Computed values

At the DFT (PBEsol) level, Al6CuAg (space group P4/mmm) shows a volume of 15.6 Å³/atom.

According to PET-OMAD-S (machine-learned potential), Al3Zn (space group P-6m2) has a formation energy of 0.04 eV/atom.